Computed values

## Zr3SSe3Te2 (P3m1)
rVV10 results
second-order elastic constant C$_{33}$: 43.10 GPa
second-order elastic constant C$_{44}$: 10.88 GPa
isotropic Poisson ratio (VRH): 0.250